Simulation summary

| Formula | Functional | Remark | Result |
|---|---|---|---|
| MoCp(CO)(NO) adsorbed on Mo(111) | rev-vdW-DF2 | - | C-O bond length within the adsorbate 1.34 Å; Mo-N bond length within the adsorbate 2.00 Å; N-O bond length within the adsorbate 1.39 Å |
| gas-phase dissociative ionization e⁻ + GeMe(NH2)3 → GeMe(NH2)2⁺ + NH2 + 2 e⁻ | PBE0-D3(BJ)//ωB97X-D3(BJ) | not checked against measurements | thermochemical threshold energy at 0 K 9.50 eV |